Computed values

Q: What does r²SCAN+U give for YCrSbO6 (space group P-31c)?
A: The Cr-projected spin moment magnitude from a calculation with spin-orbit coupling is 1.74 μ_B and the total ms (with SOC) is 2.00 μB per formula unit.

Q: What does r²SCAN give for trigonal Pu2AsON (space group P3m1, No. 156)?
A: The Pu-projected spin moment magnitude from a calculation with spin-orbit coupling is 3.56 μ_B, the As-projected spin moment magnitude from a calculation with spin-orbit coupling is 0.27 μ_B, the N-projected spin moment magnitude from a calculation with spin-orbit coupling is 0.25 μ_B and the total ms (with SOC) is 7.73 μB per formula unit.

Q: What does r²SCAN+rVV10 give for PaBr2Cl2 (space group Cmmm)?
A: The Pa-projected spin moment magnitude from a calculation with spin-orbit coupling is 0.84 μ_B.

Q: What does r²SCAN+rVV10 give for hexagonal OsFr2O3 (space group P63/mmc, No. 194)?
A: The Os-projected spin moment magnitude from a calculation with spin-orbit coupling is 0.67 μ_B and the O-projected spin moment magnitude from a calculation with spin-orbit coupling is 0.19 μ_B.

Task: estimate the r²SCAN result for tetragonal Pt15CoMn4 (space group P4/mmm, No. 123).
Answer: Mn-projected spin moment magnitude from a calculation with spin-orbit coupling 4.06 μ_B, Co-projected spin moment magnitude from a calculation with spin-orbit coupling 2.35 μ_B, Pt-projected spin moment magnitude from a calculation with spin-orbit coupling 0.23 μ_B and total ms (with SOC) 21.67 μB per formula unit

Q: What does r²SCAN give for tetragonal CuNpAsH (space group P4/nmm, No. 129)?
A: The Np-projected spin moment magnitude from a calculation with spin-orbit coupling is 3.12 μ_B.

Task: estimate the r²SCAN result for tetragonal CuTlCl2F (space group I4/mcm, No. 140).
Answer: Cu-projected spin moment magnitude from a calculation with spin-orbit coupling 0.61 μ_B

Task: estimate the r²SCAN+U result for monoclinic NpCd2MgO6 (space group P21/c, No. 14).
Answer: Np-projected spin moment magnitude from a calculation with spin-orbit coupling 0.97 μ_B and total ms (with SOC) 0.95 μB per formula unit